DFT results

## amorphous Si$_{2}$N$_{2}$O (1.7 NH$_{2}$/nm², 3.4 OH/nm², 3.4 NH/nm²), reaction O-H* + Ru(PhEt)(Et-chd) → O-Ru(PhEt)(Et-chd·H)* (Ru(PhEt)(Et-chd) = (1-ethyl-1,4-cyclohexadiene)(ethylbenzene)ruthenium), slab cell with a surface area of 1.18 nm²
r²SCAN+rVV10 results
remark: one patch of a glass that a learned potential made; the slab has a lower form
H-C distance at the transition state (a bond that the reaction forms): 1.17 Å
Ru-O distance at the transition state (a bond that the reaction forms): 2.79 Å
O-H distance at the transition state (a bond that the reaction breaks): 1.66 Å
lower bound on the transition state's imaginary frequency: 181 cm-1
zero-point correction to the transition-state energy (relative to the separated reactants): 0.01 eV

## amorphous Si3N4 with 4.3 NH2 and 4.3 NH per nm², reaction N-H* + CCTBA → N-Co2(CO)6(C6H10·H)* (with further changes of bonds; CCTBA = dicobalt hexacarbonyl tert-butylacetylene), 1.16 nm² cell
r²SCAN+rVV10 results
remark: one patch of a glass that a learned potential made; the slab has a lower form
H-C distance at the transition state (a bond that the reaction forms): 1.23 Å
Co-N distance at the transition state (a bond that the reaction forms): 2.01 Å
N-H distance at the transition state (a bond that the reaction breaks): 1.58 Å
lower bound on the transition state's imaginary frequency: 459 cm-1

## OH-terminated amorphous Al$_{2}$O$_{3}$ (7.2 OH nm⁻²), reaction C8H11O2Si* + H* → C6H6 + C2H6O2Si* at a full inhibitor layer of trimethoxy(phenyl)silane (bound by SiPh(OMe)3 + H* → SiC8H11O2* + CH4O; 1.8 per nm²), slab cell with a surface area of 1.11 nm²
r²SCAN+rVV10 results
remark: one patch of a glass that a learned potential made; the slab has a lower form
H-C distance at the transition state (a bond that the reaction forms): 1.09 Å
Si-C distance at the transition state (a bond that the reaction breaks): 2.45 Å
O-H distance at the transition state (a bond that the reaction breaks): 2.12 Å
lower bound on the transition state's imaginary frequency: 100 cm-1

## pristine W(110), reaction C8H20NSi* + H2O → SiMe2(nBu)(NMe2) + OH* at a full inhibitor layer of butyl(dimethylamino)dimethylsilane (bound by SiMe2(nBu)(NMe2) → SiC8H20N* + ½ H2; 2.0 per nm²), slab cell with a surface area of 1.48 nm²
r²SCAN+rVV10 results
H-C distance at the transition state (a bond that the reaction forms): 1.44 Å
O-H distance at the transition state (a bond that the reaction breaks): 1.21 Å
C-W distance at the transition state (a bond that the reaction breaks, shorter of two): 2.46 Å
C-W distance at the transition state (a bond that the reaction breaks, longer of two): 2.78 Å
N-W distance at the transition state (a bond that the reaction breaks): 2.41 Å
lower bound on the transition state's imaginary frequency: 1197 cm-1